## second intermediate in the aqueous oxidation of the Si-Si bond of Si(OH)3-Si(GeH3)3 (a cluster model of SiGe) by peracetic acid, 3 further explicit waters, etchant at 1 mol/L, multistep oxidation; at this point: adduct
ωB97M-V/SMD//B3LYP-D4 results
Wiberg bond index of the Si–Si bond to the leaving group: 0.82
charge of the central Si in Knizia's intrinsic atomic orbital scheme: 1.55 e
IAO partial charge of the leaving silicon atom: -0.13 e

## second transition state in the aqueous oxidation of the Si-Si bond of SiHF-Si on an edge of a ten-atom cage cut from silicon and capped with H, as on a (100) face (a cluster model of silicon) by H2O2 with F⁻, 3 further explicit waters, etchant at 1 mol/L, its parts already together, multistep oxidation; at this point: 2 H transfers
ωB97M-V/SMD//B3LYP-D4 results
Wiberg bond index of the Si–Si bond to the leaving group: 0.92
charge of the central Si in Knizia's intrinsic atomic orbital scheme: 0.80 e
IAO partial charge of the leaving silicon atom: -0.01 e

## first transition state in the aqueous oxidation of the Si-Si bond of SiH(OH)-Si on an edge of a ten-atom cage cut from silicon and capped with H, as on a (100) face (a cluster model of silicon) by H2SO5, 3 further explicit waters, etchant at 1 mol/L, its parts already together, multistep oxidation; at this point: Si-O forms and 2 H transfers
ωB97M-V/SMD//B3LYP-D4 results
Wiberg bond index of the Si–Si bond to the leaving group: 0.84
charge of the central Si in Knizia's intrinsic atomic orbital scheme: 0.91 e
IAO partial charge of the leaving silicon atom: -0.02 e
Wiberg index of the developing Si···O bond: 0.46

## the first intermediate in the aqueous cleavage of the Si-Si bond of Si(SiH3)2F-SiH3 (a cluster model of silicon) by water (helped by H3PO4), 3 further explicit waters, etchant at 1 mol/L, associative path; at this point: adduct
ωB97M-V/SMD//B3LYP-D4 results
Wiberg bond index of the Si–Si bond to the leaving group: 0.79
charge of the central Si in Knizia's intrinsic atomic orbital scheme: 0.75 e
IAO partial charge of the leaving silicon atom: 0.15 e
Wiberg bond index (WBI) for the new Si-O bond: 0.62

## first transition state in the aqueous oxidation of the Si-Si bond of SiH2(OH)-SiH3 (a cluster model of silicon) by H2O2 with F⁻, 3 further explicit waters, etchant at 1 mol/L, its parts already together, multistep oxidation; at this point: Si-O forms and H transfer
ωB97M-V/SMD//B3LYP-D4 results
remark: the vibrations don't confirm a saddle
Wiberg bond index of the Si–Si bond to the leaving group: 0.96
charge of the central Si in Knizia's intrinsic atomic orbital scheme: 0.86 e
IAO partial charge of the leaving silicon atom: 0.34 e
Wiberg index of the developing Si···O bond: 0.15

## first transition state in the aqueous oxidation of the Si-Si bond of Si(OH)3-SiH2SiH3 (a cluster model of silicon) by peracetic acid, 3 further explicit waters, etchant at 1 mol/L, multistep oxidation; at this point: Si-O forms and H transfer
ωB97M-V/SMD//B3LYP-D4 results
Wiberg bond index of the Si–Si bond to the leaving group: 0.88
charge of the central Si in Knizia's intrinsic atomic orbital scheme: 1.52 e
IAO partial charge of the leaving silicon atom: 0.11 e
Wiberg index of the developing Si···O bond: 0.26

## TS2 of the NH2O⁻-mediated Si-Si bond cleavage in water for the silicon model cluster Si(SiH3)3-SiH3, 3 further explicit waters, etchant at 1 mol/L, associative path; at this point: Si-Si breaks
ωB97M-V/SMD//B3LYP-D4 results
Wiberg bond index of the Si–Si bond to the leaving group: 0.09
charge of the central Si in Knizia's intrinsic atomic orbital scheme: 0.47 e
IAO partial charge of the leaving silicon atom: -0.27 e

## transition state in the aqueous cleavage of the Si-Si bond of SiH2-Si on an edge of a ten-atom cage cut from silicon and capped with H, as on a (100) face (a cluster model of silicon) by acid hydrolysis with H3O⁺, 3 further explicit waters, etchant at 1 mol/L, direct path with no adduct; at this point: Si-O forms, Si-Si breaks and 2 H transfers
ωB97M-V/SMD//B3LYP-D4 results
Wiberg bond index of the Si–Si bond to the leaving group: 0.08
charge of the central Si in Knizia's intrinsic atomic orbital scheme: 0.82 e
IAO partial charge of the leaving silicon atom: -0.29 e
Wiberg index of the developing Si···O bond: 0.63

## first transition state of HF-induced aqueous scission of the Si-Si bond in Si(SiH3)(OH)2-SiH3, a silicon cluster model, 1 further explicit water, etchant at 1 mol/L, associative path; at this point: Si-F forms and 2 H transfers
ωB97M-V/SMD//B3LYP-D4 results
Wiberg bond index of the Si–Si bond to the leaving group: 0.93
charge of the central Si in Knizia's intrinsic atomic orbital scheme: 1.11 e
IAO partial charge of the leaving silicon atom: 0.34 e
Wiberg index of the developing Si···F bond: 0.30

## first intermediate in the aqueous oxidation of the Si-Si bond of SiH2(NH2)-SiH3 (a cluster model of silicon-rich nitride) by HO2⁻, 3 further explicit waters, etchant at 1 mol/L, multistep oxidation; at this point: with the bond whole
ωB97M-V/SMD//B3LYP-D4 results
Wiberg bond index of the Si–Si bond to the leaving group: 0.96
charge of the central Si in Knizia's intrinsic atomic orbital scheme: 0.71 e
IAO partial charge of the leaving silicon atom: 0.47 e

## the third transition state in the aqueous cleavage of the Si-Si bond of Si(SiH3)3-SiH3 (a cluster model of silicon) by OH⁻, 3 further explicit waters, etchant at 1 mol/L, associative path; at this point: H transfer
ωB97M-V/SMD//B3LYP-D4 results
Wiberg bond index of the Si–Si bond to the leaving group: 0.03
charge of the central Si in Knizia's intrinsic atomic orbital scheme: 0.49 e
IAO partial charge of the leaving silicon atom: -0.08 e

## second transition structure in the aqueous cleavage of the silicon-silicon bond of Si(SiH3)F2-SiH3 (a cluster model of silicon) by water, 2 further explicit waters, in pure water, associative path; at this point: Si-Si breaks and 2 H transfers
ωB97M-V/SMD//B3LYP-D4 results
Wiberg bond index of the Si–Si bond to the leaving group: 0.14
charge of the central Si in Knizia's intrinsic atomic orbital scheme: 1.58 e
IAO partial charge of the leaving silicon atom: -0.26 e

## first intermediate in the aqueous cleavage of the Si-Si bond of SiH(OSiH3)2-SiH3 (a cluster model of silicon's native oxide) by water (helped by NH3), 3 further explicit waters, etchant at 1 mol/L, associative path; at this point: adduct
ωB97M-V/SMD//B3LYP-D4 results
Wiberg bond index of the Si–Si bond to the leaving group: 0.90
charge of the central Si in Knizia's intrinsic atomic orbital scheme: 1.22 e
IAO partial charge of the leaving silicon atom: 0.28 e

## transition state in the aqueous cleavage of the Si-Si bond of Si(SiH3)F2-SiH3 (a cluster model of silicon) by water, no further explicit waters, etchant at 1 mol/L, direct path with no adduct; at this point: Si-O forms, Si-Si breaks and H transfer
ωB97M-V/SMD//B3LYP-D4 results
Wiberg bond index of the Si–Si bond to the leaving group: 0.26
charge of the central Si in Knizia's intrinsic atomic orbital scheme: 1.52 e
IAO partial charge of the leaving silicon atom: -0.13 e
Wiberg index of the developing Si···O bond: 0.54

## second transition state in the aqueous cleavage of the Si-Si bond of Si(SiH3)3-SiH3 (a cluster model of silicon) by OH⁻ with N(CH3)4⁺, 3 further explicit waters, etchant at 1 mol/L, its parts already together, associative path; at this point: Si-Si breaks
ωB97M-V/SMD//B3LYP-D4 results
Wiberg bond index of the Si–Si bond to the leaving group: 0.53
charge of the central Si in Knizia's intrinsic atomic orbital scheme: 0.39 e
IAO partial charge of the leaving silicon atom: 0.00 e

## aqueous SiH2(NH2)-SiH3, before any attack on the bond shown by the dash
ωB97M-V/SMD//B3LYP-D4 results
Wiberg bond index of the Si–Si bond to the leaving group: 0.95
charge of the central Si in Knizia's intrinsic atomic orbital scheme: 0.80 e
IAO partial charge of the leaving silicon atom: 0.33 e
highest occupied molecular orbital (HOMO) energy: -9.054 eV
LUMO energy level (E_LUMO, potentially a diffuse state): 1.137 eV

## the intermediate in the aqueous oxidation of the Si-Si bond of SiH(OH)-Si on an edge of a ten-atom cage cut from silicon and capped with H, as on a (100) face (a cluster model of silicon) by H2O2 with HCl, 3 further explicit waters, etchant at 1 mol/L, its parts already together, multistep oxidation; at this point: adduct
ωB97M-V/SMD//B3LYP-D4 results
Wiberg bond index of the Si–Si bond to the leaving group: 0.94
charge of the central Si in Knizia's intrinsic atomic orbital scheme: 0.65 e
IAO partial charge of the leaving silicon atom: 0.02 e

## the first transition state in the aqueous cleavage of the Si-Si bond of SiH2(SiH3)-SiH3 (a cluster model of silicon) by water, 6 further explicit waters, in pure water, direct path with no adduct; at this point: Si-O forms, Si-Si breaks and 2 H transfers
ωB97M-V/SMD//B3LYP-D4 results
Wiberg bond index of the Si–Si bond to the leaving group: 0.49
charge of the central Si in Knizia's intrinsic atomic orbital scheme: 0.67 e
IAO partial charge of the leaving silicon atom: -0.06 e
Wiberg index of the developing Si···O bond: 0.53

## first transition state in the aqueous cleavage of the Si-Si bond of Si(OH)3-Si(OH)3 (a cluster model of silicon) by HF, 3 further explicit waters, etchant at 1 mol/L, associative path; at this point: Si-F forms
ωB97M-V/SMD//B3LYP-D4 results
Wiberg bond index of the Si–Si bond to the leaving group: 0.81
charge of the central Si in Knizia's intrinsic atomic orbital scheme: 1.47 e
IAO partial charge of the leaving silicon atom: 1.45 e
Wiberg index of the developing Si···F bond: 0.23

## intermediate in the aqueous oxidation of the Si-Si bond of SiF3-SiH2CH3 (a cluster model of carbon-doped silicon) by peracetic acid, 3 further explicit waters, etchant at 1 mol/L, multistep oxidation; at this point: adduct
ωB97M-V/SMD//B3LYP-D4 results
Wiberg bond index of the Si–Si bond to the leaving group: 0.86
charge of the central Si in Knizia's intrinsic atomic orbital scheme: 1.63 e
IAO partial charge of the leaving silicon atom: 0.53 e
Wiberg bond index (WBI) for the new Si-O bond: 0.49

## first transition state in the aqueous cleavage of the Si-Si bond of SiH(OH)-Si on an edge of a ten-atom cage cut from silicon and capped with H, as on a (100) face (a cluster model of silicon) by acid hydrolysis with H3O⁺, 3 further explicit waters, etchant at 1 mol/L, direct path with no adduct; at this point: Si-O forms, Si-Si breaks and H transfer
ωB97M-V/SMD//B3LYP-D4 results
Wiberg bond index of the Si–Si bond to the leaving group: 0.12
charge of the central Si in Knizia's intrinsic atomic orbital scheme: 1.19 e
IAO partial charge of the leaving silicon atom: -0.41 e
Wiberg index of the developing Si···O bond: 0.69